DFT results

Within r2SCAN+rVV10, polar orthorhombic ZrO2 (space group 29) with cation-site Sr at 3.12% and compensating O vacancies on 1.56% of the O sublattice (uniform cation-plane-crossing switching path through Pbcm (oxygen crosses), (001) film, ε_biax = +3%, one quasirandom Zr31SrO63 cell) (remark: this method missed its lab check; real films switch at far lower fields) is found to have an intrinsic coercive field from the path's steepest slope (forward) of 14.1 MV/cm and an intrinsic coercive field from the path's steepest slope (backward) of 14.0 MV/cm.

Within DFT (PBEsol), w-Al0.67Sc0.33N:B with B at 8.33% of cation sites (σ = 0, Al28Sc16B4N48 SQS (one configuration), homogeneous P reversal, wurtzite → h-BN-like → inverted wurtzite) (remark: the same calculation in r2SCAN+rVV10 missed its lab check; real films switch at far lower fields) is found to have an intrinsic coercive field from the path's steepest slope (forward) of 12.3 MV/cm and an intrinsic coercive field from the path's steepest slope (backward) of 12.3 MV/cm.

Within DFT (PBEsol), polar orthorhombic Hf0.5Zr0.5O2 (space group 29) with cation-site Al at 6.25% and compensating O vacancies on 1.56% of the O sublattice (biaxially strained (0%) (111) film, single Hf15Zr15Al2O63 SQS, coherent polarization reversal through the tetragonal structure) (remark: the same calculation in r2SCAN+rVV10 missed its lab check; the tetragonal structure is distorted; real films switch at far lower fields) is found to have an intrinsic coercive field from the path's steepest slope (forward) of 8.6 MV/cm and an intrinsic coercive field from the path's steepest slope (backward) of 7.6 MV/cm.

Within r2SCAN+rVV10, polar orthorhombic (Pca2_1) ZrO2, Gd on 6.25% of cation sites, Ge on 3.12% of cation sites, compensating O vacancies on 1.56% of O sites (unstressed, one Zr29Gd2GeO63 SQS, uniform polarization inversion, polar → tetragonal → reversed polar) (remark: this method missed its lab check; probably an upper bound; real films switch at far lower fields) is found to have an intrinsic coercive field from the path's steepest slope (forward) of 9.1 MV/cm and an intrinsic coercive field from the path's steepest slope (backward) of 6.2 MV/cm.

Within r2SCAN+rVV10, polar orthorhombic (Pca21) HfO2 with Ce on 18.8% of the cation sites (stress-free boundary conditions, one quasirandom Hf26Ce6O64 simulation cell, whole-cell polarization switching that swaps polar and spacer layers) (remark: this method missed its lab check; another path to the same state is lower; real films switch at far lower fields) is found to have an intrinsic coercive field from the path's steepest slope (forward) of 14.0 MV/cm and an intrinsic coercive field from the path's steepest slope (backward) of 13.7 MV/cm.

polar orthorhombic (Pca21) ZrO2 with Si on 6.25% of the cation sites and uncompensated vacancies on 3.12% of the O sites (stress-free, one quasi-random Zr30Si2O62 cell, uniform polarization reversal with oxygen crossing the cation planes, through Pbcm) was studied in DFT-LDA (remark: the same calculation in r2SCAN+rVV10 missed its lab check; real films switch at far lower fields), where its intrinsic coercive field from the path's steepest slope (forward) equals 17.4 MV/cm and its intrinsic coercive field from the path's steepest slope (backward) equals 23.3 MV/cm.

Within DFT (PBEsol), polar orthorhombic (Pca21) ZrO2 with Ce on 12.5% of the cation sites, with the dopants clustered on neighbouring sites (stress-free, Zr28Ce4O64 cell, uniform polarization reversal with the polar and spacer layers swapping roles) (remark: the same calculation in r2SCAN+rVV10 missed its lab check; real films switch at far lower fields) is found to have an intrinsic coercive field from the path's steepest slope (forward) of 6.4 MV/cm and an intrinsic coercive field from the path's steepest slope (backward) of 4.1 MV/cm.

Within DFT-LDA, w-GaN:Y with Y at 4.17% of cation sites (σ = 0, Ga46Y2N48 SQS (one configuration), homogeneous P reversal, wurtzite → h-BN-like → inverted wurtzite) (remark: the same calculation in r2SCAN+rVV10 missed its lab check; real films switch at far lower fields) is found to have an intrinsic coercive field from the path's steepest slope (forward) of 39.0 MV/cm and an intrinsic coercive field from the path's steepest slope (backward) of 39.0 MV/cm.

Within r2SCAN meta-GGA, Pca2₁ Hf0.5Zr0.5O2 with 3.12% Ta on cation sites and 1.56% N on anion sites (stress-free boundary conditions, one quasirandom Zr16Hf15TaO63N simulation cell, whole-cell polarization switching that swaps polar and spacer layers) (remark: the same calculation in r2SCAN+rVV10 missed its lab check; another path to the same state is lower; real films switch at far lower fields) is found to have an intrinsic coercive field from the path's steepest slope (forward) of 12.4 MV/cm and an intrinsic coercive field from the path's steepest slope (backward) of 12.0 MV/cm.

polar orthorhombic ZrO2 (space group 29) with cation-site Mg at 3.12% and compensating O vacancies on 1.56% of the O sublattice (ε = +3% (biaxial), (111) film, Zr31MgO63 SQS supercell, uniform P reversal, spacer and polar layers trading places) was studied in DFT (PBEsol) (remark: the same calculation in r2SCAN+rVV10 missed its lab check; the polar phase is strongly distorted; real films switch at far lower fields), where its intrinsic coercive field from the path's steepest slope (forward) equals 8.0 MV/cm and its intrinsic coercive field from the path's steepest slope (backward) equals 4.3 MV/cm.

polar orthorhombic ZrO2 (space group 29) with cation-site Y at 6.25% and compensating O vacancies on 1.56% of the O sublattice (uniform cation-plane-crossing switching path through Pbcm (oxygen crosses), (111) film, ε_biax = +1%, one quasirandom Zr30Y2O63 cell) was studied in r2SCAN meta-GGA (remark: the same calculation in r2SCAN+rVV10 missed its lab check; real films switch at far lower fields), where its intrinsic coercive field from the path's steepest slope (forward) equals 16.9 MV/cm and its intrinsic coercive field from the path's steepest slope (backward) equals 15.7 MV/cm.

Within DFT-LDA, polar orthorhombic (Pca21) HfO2 with Ce on 6.25% of the cation sites ((111) film at +2% biaxial strain, one quasi-random Hf30Ce2O64 cell, uniform polarization reversal with the polar and spacer layers swapping roles) (remark: the same calculation in r2SCAN+rVV10 missed its lab check; another path to the same state is lower; real films switch at far lower fields) is found to have an intrinsic coercive field from the path's steepest slope (forward) of 17.6 MV/cm and an intrinsic coercive field from the path's steepest slope (backward) of 17.6 MV/cm.

Within r2SCAN+rVV10, polar orthorhombic HfO2 (space group 29) with cation-site In at 18.8% and compensating O vacancies on 4.69% of the O sublattice (zero external stress, single Hf26In6O61 SQS cell, concerted ferroelectric switching by O migration across the cation layers via Pbcm) (remark: this method missed its lab check; real films switch at far lower fields) is found to have an intrinsic coercive field from the path's steepest slope (forward) of 26.3 MV/cm and an intrinsic coercive field from the path's steepest slope (backward) of 19.1 MV/cm.

w-ZnO:Mg with Mg at 16.7% of cation sites ((0001) film, +1% biaxial strain, Zn40Mg8O48 SQS cell, homogeneous polarization switching via the h-BN-like structure) was studied in DFT (PBEsol) (remark: the same calculation in r2SCAN+rVV10 missed its lab check; real films switch at far lower fields), where its intrinsic coercive field from the path's steepest slope (forward) equals 20.7 MV/cm and its intrinsic coercive field from the path's steepest slope (backward) equals 20.7 MV/cm.

polar orthorhombic (Pca21) Hf0.5Zr0.5O2 with Gd on 6.25% of the cation sites, Si on 3.12% of the cation sites and compensating vacancies on 1.56% of the O sites (stress-free, one quasi-random Zr15Hf14Gd2SiO63 cell, uniform polarization reversal with oxygen crossing the cation planes, through Pbcm) was studied in r2SCAN meta-GGA (remark: the same calculation in r2SCAN+rVV10 missed its lab check; real films switch at far lower fields), where its intrinsic coercive field from the path's steepest slope (forward) equals 19.6 MV/cm and its intrinsic coercive field from the path's steepest slope (backward) equals 22.6 MV/cm.

Within r2SCAN+rVV10, Pca2₁ ZrO2 with 12.5% Y on cation sites and 6.25% F on anion sites (unstressed, one Zr28Y4O60F4 SQS, uniform polarization inversion, polar → tetragonal → reversed polar) (remark: this method missed its lab check; the tetragonal structure is distorted; real films switch at far lower fields) is found to have an intrinsic coercive field from the path's steepest slope (forward) of 13.3 MV/cm and an intrinsic coercive field from the path's steepest slope (backward) of 8.7 MV/cm.

polar orthorhombic (Pca21) Hf0.5Zr0.5O2 with Ga on 3.12% of the cation sites, Sc on 3.12% of the cation sites and compensating vacancies on 1.56% of the O sites (stress-free, one quasi-random Hf15Zr15GaScO63 cell, uniform polarization reversal with the polar and spacer layers swapping roles) was studied in r2SCAN meta-GGA (remark: the same calculation in r2SCAN+rVV10 missed its lab check; another path to the same state is lower; real films switch at far lower fields), where its intrinsic coercive field from the path's steepest slope (forward) equals 13.6 MV/cm and its intrinsic coercive field from the path's steepest slope (backward) equals 10.9 MV/cm.

Within DFT (PBEsol), polar orthorhombic (Pca21) ZrO2 with Ce on 25% of the cation sites (unstressed, one Zr24Ce8O64 SQS, uniform polarization inversion, polar → tetragonal → reversed polar) (remark: the same calculation in r2SCAN+rVV10 missed its lab check; the polar phase is strongly distorted; real films switch at far lower fields) is found to have an intrinsic coercive field from the path's steepest slope (forward) of 4.6 MV/cm and an intrinsic coercive field from the path's steepest slope (backward) of 5.5 MV/cm.

ZrO2:(Sc,Nb) in the polar Pca2₁ phase, on 12.5% and 12.5% of cation sites respectively (zero external stress, single Zr24Sc4Nb4O64 SQS cell, concerted ferroelectric switching by O migration across the cation layers via Pbcm) was studied in DFT-LDA (remark: the same calculation in r2SCAN+rVV10 missed its lab check; real films switch at far lower fields), where its intrinsic coercive field from the path's steepest slope (forward) equals 15.3 MV/cm and its intrinsic coercive field from the path's steepest slope (backward) equals 14.5 MV/cm.

Within DFT-LDA, polar orthorhombic (Pca2_1) ZrO2, La on 3.12% of cation sites, Y on 3.12% of cation sites, compensating O vacancies on 1.56% of O sites (stress-free boundary conditions, one quasirandom Zr30LaYO63 simulation cell, whole-cell polarization switching that swaps polar and spacer layers) (remark: the same calculation in r2SCAN+rVV10 missed its lab check; real films switch at far lower fields) is found to have an intrinsic coercive field from the path's steepest slope (forward) of 8.2 MV/cm and an intrinsic coercive field from the path's steepest slope (backward) of 5.8 MV/cm.

ZrO2:(Sc,Ta) in the polar Pca2₁ phase, on 6.25% and 6.25% of cation sites respectively (unstressed, one Zr28Sc2Ta2O64 SQS, uniform polarization inversion, polar → tetragonal → reversed polar) was studied in DFT-LDA (remark: the same calculation in r2SCAN+rVV10 missed its lab check; real films switch at far lower fields), where its intrinsic coercive field from the path's steepest slope (forward) equals 11.1 MV/cm and its intrinsic coercive field from the path's steepest slope (backward) equals 11.9 MV/cm.

Within r2SCAN meta-GGA, wurtzite AlN:Y with 8.33% cation substitution and Y columns running along the c axis (stress-free conditions, Al44Y4N48 computational cell, concerted polarization reversal of the whole cell via the layered hexagonal geometry) (remark: the same calculation in r2SCAN+rVV10 missed its lab check; real films switch at far lower fields) is found to have an intrinsic coercive field from the path's steepest slope (forward) of 34.8 MV/cm and an intrinsic coercive field from the path's steepest slope (backward) of 34.7 MV/cm.

polar orthorhombic (Pca21) Hf0.5Zr0.5O2 with Ge on 6.25% of the cation sites (uniform cation-plane-crossing switching path through Pbcm (oxygen crosses), (111) film, ε_biax = +1%, one quasirandom Hf15Zr15Ge2O64 cell) was studied in r2SCAN+rVV10 (remark: this method missed its lab check; real films switch at far lower fields), where its intrinsic coercive field from the path's steepest slope (forward) equals 17.2 MV/cm and its intrinsic coercive field from the path's steepest slope (backward) equals 20.0 MV/cm.

Pca2₁ HfO2 with Si on 6.25% of cation sites, the dopants filling neighbouring cation planes one after another along b (zero stress, Hf30Si2O64 supercell, homogeneous switching with the polar and spacer layers exchanging roles) was studied in DFT (PBEsol) (remark: the same calculation in r2SCAN+rVV10 missed its lab check; real films switch at far lower fields), where its intrinsic coercive field from the path's steepest slope (forward) equals 5.1 MV/cm and its intrinsic coercive field from the path's steepest slope (backward) equals 7.4 MV/cm.

Within r2SCAN+rVV10, polar orthorhombic (Pca21) HfO2 with Te on 6.25% of the cation sites (stress-free boundary conditions, one quasirandom Hf30Te2O64 simulation cell, whole-cell polarization switching that swaps polar and spacer layers) (remark: this method missed its lab check; real films switch at far lower fields) is found to have an intrinsic coercive field from the path's steepest slope (forward) of 15.7 MV/cm and an intrinsic coercive field from the path's steepest slope (backward) of 15.7 MV/cm.

Within r2SCAN+rVV10, wurtzite AlN with Be on 2.08% of the cation sites and O on 2.08% of the anion sites (σ = 0, Al47BeN47O SQS (one configuration), homogeneous P reversal, wurtzite → h-BN-like → inverted wurtzite) (remark: this method missed its lab check; real films switch at far lower fields) is found to have an intrinsic coercive field from the path's steepest slope (forward) of 31.7 MV/cm and an intrinsic coercive field from the path's steepest slope (backward) of 31.7 MV/cm.

wurtzite-type GaN substituted with zinc on 12.5% of the cation sites and compensating nitrogen vacancies on 4.17% of the nitrogen sites (σ = 0, Ga42Zn6N46 SQS (one configuration), homogeneous P reversal, wurtzite → h-BN-like → inverted wurtzite) was studied in DFT (PBEsol) (remark: the same calculation in r2SCAN+rVV10 missed its lab check; real films switch at far lower fields), where its intrinsic coercive field from the path's steepest slope (forward) equals 40.2 MV/cm and its intrinsic coercive field from the path's steepest slope (backward) equals 38.3 MV/cm.

polar orthorhombic (Pca21) ZrO2 with Bi on 6.25% of the cation sites and compensating vacancies on 1.56% of the O sites (stress-free, one quasi-random Zr30Bi2O63 cell, uniform polarization reversal through the tetragonal structure) was studied in DFT-LDA (remark: the same calculation in r2SCAN+rVV10 missed its lab check; real films switch at far lower fields), where its intrinsic coercive field from the path's steepest slope (forward) equals 9.5 MV/cm and its intrinsic coercive field from the path's steepest slope (backward) equals 5.9 MV/cm.

Within r2SCAN meta-GGA, polar orthorhombic HfO2 (space group 29) with cation-site Ca at 3.12% and compensating O vacancies on 1.56% of the O sublattice (uniform cation-plane-crossing switching path through Pbcm (oxygen crosses), (111) film, ε_biax = -3%, one quasirandom Hf31CaO63 cell) (remark: the same calculation in r2SCAN+rVV10 missed its lab check; real films switch at far lower fields) is found to have an intrinsic coercive field from the path's steepest slope (forward) of 17.6 MV/cm and an intrinsic coercive field from the path's steepest slope (backward) of 21.6 MV/cm.

polar orthorhombic (Pca21) ZrO2 with Ce on 6.25% of the cation sites (biaxially strained (-1%) (111) film, single Zr30Ce2O64 SQS, coherent polarization reversal through the tetragonal structure) was studied in DFT-LDA (remark: the same calculation in r2SCAN+rVV10 missed its lab check; real films switch at far lower fields), where its intrinsic coercive field from the path's steepest slope (forward) equals 9.1 MV/cm and its intrinsic coercive field from the path's steepest slope (backward) equals 8.0 MV/cm.

HfO2 in the polar orthorhombic Pca2_1 phase (biaxial strain 0% in the (111) film plane, domain-wall-free switching along the path that swaps polar and spacer layers) was studied in r2SCAN+rVV10 (remark: this method missed its lab check; another path to the same state is lower; real films switch at far lower fields), where its intrinsic coercive field from the path's steepest slope (forward) equals 17.1 MV/cm and its intrinsic coercive field from the path's steepest slope (backward) equals 17.0 MV/cm.

Within r2SCAN+rVV10, HfO2:(Lu,Nb) in the polar Pca2₁ phase, on 6.25% and 6.25% of cation sites respectively (unstressed, one Hf28Lu2Nb2O64 SQS, uniform polarization inversion, polar → tetragonal → reversed polar) (remark: this method missed its lab check; real films switch at far lower fields) is found to have an intrinsic coercive field from the path's steepest slope (forward) of 17.9 MV/cm and an intrinsic coercive field from the path's steepest slope (backward) of 17.3 MV/cm.